Computed values

Formula & Space group & System & Theory & Remark & Surface energy γ [J m⁻²] \\
\hline
Ba$_{2}$Sr$_{6}$Au & Fm$\bar{3}$m, cubic & (111) surface plane, film thickness 14.1 Å & HSE & doubtful: it includes the strain energy of another functional's geometry & 0.31 \\